1. Ga2PBr (space group R3m): rev-vdW-DF2 atomic volume 26.6 Å^3/atom
2. A15 V3Si: BLYP (remark: without LO-TO splitting) highest-frequency Γ mode without LO–TO splitting 311 cm⁻¹
3. Y2Sc3AlN6 (space group C2/m), at 5 GPa: GGA-PBE atomic volume 11.8 Å^3/atom
4. Si2CGe (space group R3m), +3% biaxial strain in the (0001) plane: GFN1-xTB (tight binding) theoretical E_g 0.00 eV
5. Li2TaNbO6 (space group Amm2): PBE0@PBE theoretical minimum direct energy gap 6.192 eV
6. BaMgSe2 (space group R-3m): MACE-MPA-0 (machine-learned potential) elastic modulus C44 24.99 GPa
7. Fe2Co2Pt (space group R3m): AM05 (remark: doubtful: it includes the strain energy of another functional's geometry) heat of formation 0.09 eV per atom
8. tetragonal CsO2, +2% biaxial strain in the (001) plane: r²SCAN (remark: doubtful) min. O–1NN distance 1.328 Å, maximum first-shell O–neighbour separation r_max 1.328 Å